Calculated properties

r²SCAN on HSE06 geometries predicts that a defect pair of the nitrogen vacancy and a boron-on-nitrogen antisite (V(N)–B(N)) in hexagonal boron nitride (at the measured lattice, charge 0, spin 1/2, about Cs symmetry, nucleus: B with 1 N at 1.49 Å and 1 B at 1.63 Å, 1.63 Å from the atom with the most spin) (remark: in a test radical the isotropic part was over 25% off the all-electron value) has an isotropic ¹¹B hyperfine coupling constant of 28.4 MHz and an A_dip(¹¹B) (A∥ = A_iso + 2A_dip) of 12.5 MHz.